DFT (LDA) gives a neutral Si vacancy (site 5 of 5) in SnSi5 [P31m] (36-atom cell) (remark: doubtful) a net magnetic moment of the simulation cell (spin only) of 0.239 Bohr magnetons and a highest spin moment of any atom of 0.069 Bohr magnetons.
DFT-PBE gives IrO8Ru2W [P2/m] a formation energy per atom of -1.22 eV/atom.
PET-OMAD-S (machine-learned potential) gives the (11-20) surface of SiSn [P63mc] (8.5 Å film, hydrogen-capped) a γ (relative to bulk and molecular H2) of 0.302 J/m2.
SevenNet-0 (machine-learned potential) gives Al2Hf2NiTi3Zr [Pm] an average volume per atom of 18.2 A^3/atom.